Crystal	Case	Theory	Remark	log10 of the rate constant (s⁻¹) from the adsorbed state at 25 °C	log10 of the rate constant (s⁻¹) from the adsorbed state at 250 °C	log10 of the rate constant (s⁻¹) from the adsorbed state at 600 °C
(110) surface of germanium with one H atop every top-layer Ge atom	etch step (*Ge)(*GeH)2GeI + I(g) → (*GeH)2GeI2 + *Ge• (I• breaking the Ge-Ge back bond), surface area of 1.36 nm² per cell	transition-state theory on RPBE//r²SCAN+rVV10	r2SCAN+rVV10 missed its lab check on barriers; semilocal DFT tends to lower or remove radicals' barriers	5.0	8.4	10.2